First-principles data

We ran HSE06 on Au8TaSc (space group P4/m) (remark: doubtful) and found that its ΔH_mix relative to TaAu4 (I4/m) and ScAu4 (I4/m) is -30.06 meV per atom.